Experiment gives unstrained GeO2 (rutile, P42/mnm) an optical gap of 5.35 eV (direct-allowed transition). We ran DFT (r2SCAN) on alpha-PbO2-type GeO2 [Pbcn] (+5.4% shear strain between [001] and [010]) and found that its theoretical band gap is 2.85 eV.
When tetragonal ordered MgGe₀.₅Sn₀.₅ [I4/mmm] is calculated with DFT (r2SCAN) (remark: doubtful), the intraband plasma energy for polarisation parallel to the c axis is 7.538 eV.
We ran DFT (r2SCAN) on cubic VRuBi [F4̄3m] and found that its theoretical density is 10.38 g/cc, its average nearest-neighbor distance is 2.657 angstrom, its cell length a is 6.136 angstrom and its Bi-site bond length averaged over the 4 nearest neighbours is 2.657 angstrom.
When tetragonal MgGa₂GeN₄ [I4̄2m] is calculated with hybrid DFT (HSE06), the theoretical minimum direct energy gap is 3.445 eV.
When monoclinic ZrVS₄ [Cm] is calculated with DFT-LDA, the density of electronic states g(E) within roughly 0.2 eV on either side of the Fermi level is 0.604 states/eV per atom, the spin polarisation near the Fermi level is 19.84 % and the largest local magnetic moment (spin contribution) is 0.771 μ_B.
When cubic ordered Ca₃In₀.₅Ga₀.₅O [Fm3̄m] is calculated with DFT (r2SCAN), the formation energy is -1.54 eV atom⁻¹.
We ran DFT (PBEsol) on orthorhombic RhNiAg₄ [Pmmm] (in the unit cell of RhPdAg₄) and found that its density of electronic states g(E) within roughly 0.2 eV on either side of the Fermi level is 0.844 states/eV per atom and its largest local magnetic moment (spin contribution) is 0.529 μ_B.
We ran r2SCAN+SOC on monoclinic Cu₂Au₂Ag [C2/c] ((001) plane strained biaxially by +1.5%) and found that its density of electronic states g(E) within roughly 0.2 eV on either side of the Fermi level is 0.278 states/eV per atom.
We ran DFT (PBEsol) on tetragonal ordered PbSe₀.₂₅Te₀.₇₅ [P4/mmm] (remark: without LO-TO splitting) and found that its highest-frequency Γ mode without LO–TO splitting is 113 cm-1.
When tetragonal BaIrGe₃ [I4mm] is calculated with WC, the density of electronic states g(E) within roughly 0.2 eV on either side of the Fermi level is 0.369 states/eV per atom.
When orthorhombic ordered Mg₀.₅Zn₀.₅S₀.₂₅Te₀.₇₅ [Pmm2] is calculated with r2SCAN+D4 (remark: without LO-TO splitting), the highest-frequency Γ mode without LO–TO splitting is 345 cm-1.
When orthorhombic Cu₂CdGeS₂Te₂ [Fmm2] is calculated with HISS, the V/N is 24.0 Å^3/atom.
When monoclinic Bi₂SeSTe [Cm] is calculated with rVV10, the highest Γ-point phonon frequency of the simulation cell is 206.4 cm-1 and the formation energy referenced to the R3̄m phases of Bi₂Se₂Te and Bi₂S₂Te is 0.055 meV per atom.
We ran DFT (r2SCAN) on orthorhombic BaSrMg₃O₅ [Imm2] and found that its formation energy is -2.76 eV atom⁻¹.
We ran DFT (PBEsol) on rhombohedral SrPtSi₂ [R3̄m] and found that its density of electronic states g(E) within roughly 0.2 eV on either side of the Fermi level is 0.312 states/eV per atom, its Fermi-surface average of v_F is 6.683 10⁵ m/s, its Voigt–Reuss–Hill shear modulus is 30.84 GPa, its Hill-averaged Young's modulus is 82.82 GPa, its single-crystal elastic constant C11 is 183.2 GPa and its single-crystal elastic constant C12 is 110.1 GPa.
We ran DFT-LDA on tetragonal Al₅P₂AsN₂ [I4̄m2] and found that its V/N is 15.7 Å^3/atom.
When AsTaO4 [Pnc2] is calculated with DFT (r2SCAN), the average ε_∞ is 5.328 and the long-wavelength refractive index n_∞ averaged over polarisation directions is 2.308.
We ran PET-OMat-S (machine-learned potential) on tetragonal W₂AlSi₃ [P4mm] and found that its V/N is 14.1 Å^3/atom.
When tetragonal Ti₄GaGe [P4/mmm] (in the unit cell of V₄GaGe) is calculated with optB88-vdW, the density of electronic states g(E) within roughly 0.2 eV on either side of the Fermi level is 0.750 states/eV per atom.
When rhombohedral Al₂PbBr₆ [R3] is calculated with DFT-LDA (remark: without LO-TO splitting), the highest-frequency Γ mode without LO–TO splitting is 476 cm-1.
When orthorhombic Sc₃SbTe₂ [Immm] is calculated with DFT (PBEsol), the wavenumber of the lowest-lying optical phonon at the Brillouin zone centre (negative if imaginary) is 44.61 cm-1.
We ran BEEF-vdW on tetragonal HfPtPdAu [I4̄m2] and found that its single-crystal elastic constant C13 is 139.2 GPa, its single-crystal elastic constant C33 is 256.7 GPa, its single-crystal elastic constant C44 is 90.44 GPa, its Poisson's ratio (Hill) is 0.320, its speed of sound (longitudinal, polycrystalline) is 4.050 km s⁻¹ and its polycrystalline transverse sound velocity is 2.085 km s⁻¹.
When cubic ScNi₄Au [F4̄3m] is calculated with DFT-LDA, the formation energy is -0.45 eV atom⁻¹.
When Sc2NiBi [Amm2] is calculated with DFT (PBEsol), the V/N is 20.5 Å^3/atom.
When cubic TiIrBi [F4̄3m] is calculated with DFT (r2SCAN), the V/N is 20.6 Å^3/atom.
We ran SevenNet-0 (machine-learned potential) on tetragonal Mg₃GeS₄ [I4̄2m] and found that its formation energy is -1.04 eV atom⁻¹.
When InMg (P4/mmm) is measured, a = 3.24, c = 4.38 Å (L1_0 (AuCu type)). When L10 InMg is calculated with DFT (r2SCAN), the theoretical density is 5.089 g/cc, the average nearest-neighbor distance is 3.155 angstrom, the cell length a is 3.229 angstrom, the c-axis lattice parameter is 4.355 angstrom and the Mg-site bond length averaged over the 12 nearest neighbours is 3.180 angstrom.
When orthorhombic ordered Hg₀.₇₅Zn₀.₂₅Se₀.₂₅Te₀.₇₅ [Pmm2] is calculated with PET-MAD-S 1.6+D3(BJ) (machine-learned potential), the wavenumber of the lowest-lying optical phonon at the Brillouin zone centre (negative if imaginary) is 22.44 cm-1.
When rhombohedral ordered Cd₀.₂Zn₀.₈S₀.₆Te₀.₄ [R3m] ((112̄0) plane strained biaxially by -1.5%) is calculated with DFT (r2SCAN), the theoretical band gap is 0.81 eV.
When trigonal VWS₂Te₂ [P3m1] (in the unit cell of NbWS₂Te₂) is calculated with DFT (r2SCAN), the density of electronic states g(E) within roughly 0.2 eV on either side of the Fermi level is 0.144 states/eV per atom, the spin polarisation near the Fermi level is 66.88 % and the largest local magnetic moment (spin contribution) is 1.144 μ_B.
We ran DFT-LDA on CaHfN2 [R-3m] and found that its density of electronic states g(E) within roughly 0.2 eV on either side of the Fermi level is 0.486 states/eV per atom and its Fermi-surface average of v_F is 3.296 10⁵ m/s.
We ran DFT (PBEsol) on Mg3Zn3HfO8 [C2/m] and found that its compression modulus is 140 GPa.